CuNiO₂ (C2/m, #12) was studied in DFT (LDA), where its magnetization M equals 0.22 μ_B/atom. MgZrGa₂ (P4/mmm, #123) was studied in DFT-PBEsol, where its average volume per atom equals 17.5 Å³/atom. Within hybrid DFT (HSE06), Sr3CaRu4P4 (I4mm) is found to have a near-Fermi-level density of states (DOS, window half-width ≈ 0.4 eV) of 0.395 states/eV per atom. Hg₂ZnSeTe₂ (Imm2, #44) was studied in PET-OMAD-S (machine-learned potential), where its bulk modulus B equals 47 GPa. PtTiTe₃S (P3m1, #156) (fixed PtPdTe₃S cell) was studied in rVV10 (remark: without LO-TO splitting), where its maximum zone-center phonon frequency (no LO-TO splitting) equals 217 cm^-1. Within SevenNet-0 (machine-learned potential), ZrNbN₂ (P4/mmm, #123) (shear strain of +2.25% between the [110] and [001] directions) is found to have a frequency of the lowest Γ-point optical mode (negative values denote imaginary frequencies) of -214.0 cm^-1. HfSSe (P3m1, #156) ((0001) in-plane biaxial strain of -2.4%) was studied in rev-vdW-DF2, where its average volume per atom equals 22.3 Å³/atom. Within EV93, Cs₅CuSbAs (R3m, #160) is found to have a CBM effective mass of 0.50 mₑ. Within PET-OMat-S (machine-learned potential), CSi3 (P-6m2) (+1.5% biaxial strain in the (0001) plane) (remark: without LO-TO splitting) is found to have a maximum zone-center phonon frequency (no LO-TO splitting) of 755 cm^-1. Within DFT-PBEsol, monoclinic Cu2SiS3 (Cc) (+5.4% shear strain between [010] and [100]) (remark: without LO-TO splitting) is found to have a maximum zone-center phonon frequency (no LO-TO splitting) of 546 cm^-1. tetragonal PbTiO3 (P4mm) (+1% biaxial strain in the (110) plane) was studied in hybrid DFT (HSE06), where its theoretical Eg^dir equals 4.028 eV. normal spinel magnesium orthostannate was studied in PET-OMat-S (machine-learned potential), where its average volume per atom equals 11.6 Å³/atom. Within DFT (LDA), KSeO2H (P21/m) (remark: doubtful) is found to have a CBM effective mass of 1.26 mₑ. wurtz-stannite AgCd₂GaSe₄ was studied in DFT (r2SCAN), where its average volume per atom equals 26.9 Å³/atom. Within hybrid DFT (HSE06), titanium disulfide (P4₂/mnm, #136) is found to have a frequency of the lowest Γ-point optical mode (negative values denote imaginary frequencies) of -73.42 cm^-1. Within DFT (r2SCAN), Pt₂Cu₃ (R3̄m, #166) ((0001) in-plane biaxial strain of +2.4%) is found to have a lattice parameter along the a axis of 2.757 angstrom, a cell length c of 31.00 angstrom, a ρ of 14.18 g/cm^3, a ⟨dNN⟩ of 2.575 angstrom, a minimum first-shell distance around Pt of 2.636 angstrom and a maximum distance from Pt to its first-shell neighbors of 2.757 angstrom.